formula  space group  system  method  result
monoclinic InAu2Ni2  C2/c, #15  -  AM05  electronic density of states near the Fermi level (within about 0.4 eV) 0.675 states/eV per atom
orthorhombic CuSr  Pnma, #62  neutral Sr vacancy (site 2 of 2), 32-atom host supercell  DFT-PBEsol  electronic density of states near the Fermi level (within about 0.4 eV) 0.553 states/eV per atom
tetragonal VTiO4  I4_1md, #109  -  GAM  electronic density of states near the Fermi level (within about 0.4 eV) 0.312 states/eV per atom; spin polarization near the Fermi level 98.99 %; largest atomic spin magnetic moment 1.096 μ_B
tetragonal TaNiSr2O6  I4/m, #87  -  DFT-r2SCAN  electronic density of states near the Fermi level (within about 0.4 eV) 0.114 states/eV per atom; spin polarization near the Fermi level 94.31 %; largest atomic spin magnetic moment 0.962 μ_B